Simulation summary

compound  space group  functional  remark  total magnetic moment per atom [μB per atom]
Rb2ZrO3  Cmce  r²SCAN  -  0.00
pyrite FeS2  Pa-3  r2SCAN+rVV10  -  0.00
DyZrGa6  Fm-3m  r²SCAN  4f moments left out  0.00
HfNi2Si3  I4/mmm  r²SCAN  -  0.00